Simulation summary

the (111) Ir3Rh surface [#221] (17.6 Å thick) was studied in r²SCAN+SOC, where its calculated E_gap equals 0.00 eV.

A neutral Ta-on-Mo antisite (next to 4 Mo and 4 Ta) in Ta2Mo3 [R-3m] (35-atom cell, Ta-rich) was studied in r²SCAN+SOC (remark: doubtful: it includes the strain energy of another functional's geometry), where its formation energy E_f equals -0.30 eV.